Calculated properties

Compound & Symmetry & Method & Density of states within about 0.4 eV of the Fermi level [states/eV per atom] \\
\hline
La2Pd4Ga3Al & C222 & optB88-vdW & 0.655 \\